[PBEsol] LaCu2Ga3 [P6/mmm], biaxially strained by -1.6% in the (10-10) plane: wavenumber of the lowest-lying optical phonon at the Brillouin zone centre (negative if imaginary) = 78.92 cm^-1
[r2SCAN] MgMoO4 [P21/c]: formation energy from the elements = -2.42 eV per atom [measured: MgMoO4 (monoclinic, C2/m): formation enthalpy = -1400.4 kJ/mol, or -2.419 eV/atom (298 K)]
[HISS] W2RuPt [Cmmm]: volume per atom = 14.7 Å3/atom
[PBEsol] Li2CaTiO4 [I-42m]: stiffness matrix element C13 = 57.80 GPa, stiffness matrix element C33 = 76.87 GPa, stiffness matrix element C44 = 35.40 GPa, VRH Poisson's ratio = 0.327, longitudinal sound velocity vl (polycrystalline) = 6.400 km/s, aggregate shear-wave velocity VS = 3.247 km/s
[HSE06] TaVW2 [Imm2]: electronic density of states near the Fermi level (within about 0.2 eV) = 0.701 states/eV per atom, avg. Fermi velocity vF = 5.268 10⁵ m/s
[SevenNet-0 (machine-learned potential)] BaLaScHfO6 [R3]: Voigt–Reuss–Hill shear modulus = 44.46 GPa, VRH-averaged elastic modulus E = 118.2 GPa, stiffness matrix element C11 = 198.1 GPa, stiffness matrix element C12 = 103.3 GPa, stiffness matrix element C13 = 69.61 GPa, stiffness matrix element C33 = 165.9 GPa
[AM05] Hf3Si2 [P4/mbm], -3% biaxial strain in (110), no Poisson relaxation: electronic density of states near the Fermi level (within about 0.2 eV) = 0.641 states/eV per atom, strain energy = 38.46 meV per atom, mean biaxial stress (tension positive) = -12.46 GPa
[PET-MAD-S 1.6 (machine-learned potential)] half-Heusler TiPtGe [F-43m], -3% biaxial strain in the (110) plane: volume per atom = 16.9 Å3/atom
[r²SCAN+D3(BJ)] HfZr4S3Se7 [P3m1], uniaxial strain ∥ [11-20]: +2%: theoretical band gap = 0.66 eV
[MN15-L] AuInS2 [P42/m] (remark: doubtful): electron effective mass m* = 1.24 mₑ
[r2SCAN] AuPt3 [I4/mmm]: phonon-limited basal-plane resistivity at 300 K = 13.71 μΩ-cm, phonon-limited resistivity along the c axis at 300 K = 18.68 μΩ-cm, λep = 0.558, mean free path le of conduction electrons at 300 K = 7.029 nm
[HSE06] SrCaCdAsSb [Cmc21], uniaxial strain ∥ [100]: -2%: volume per atom = 29.5 Å3/atom
[rVV10] AlBr2I [P-1] (remark: without LO-TO splitting): highest optical phonon frequency at Γ = 426 cm^-1
[PBE0] Ga2CrN3 [C2/m]: maximum local spin moment = 2.665 μB
[r²SCAN+D3(BJ)] 1T-tin diselenide, +2.25% [1-100] uniaxial strain, lateral dimensions fixed: strain energy = 4.411 meV per atom, uniaxial stress (tension positive) = 2.333 GPa
[MACE-MPA-0+D3(BJ) (machine-learned potential)] RhClBr2 [C2/m]: formation energy from the elements = -0.77 eV per atom